Computed values

AuAg3Ca2Si2S8 (space group P2, monoclinic) / SCAN+rVV10 (remark: doubtful: it includes the strain energy of another functional's geometry) / energy of mixing from CaAu2SiS4 and CaAg2SiS4 in the I222 structure: 3.883 meV/atom
Au3AgCa2Si2S8 (space group P2, monoclinic) / SCAN+rVV10 (remark: doubtful: it includes the strain energy of another functional's geometry) / energy of mixing from CaAu2SiS4 and CaAg2SiS4 in the I222 structure: 9.144 meV/atom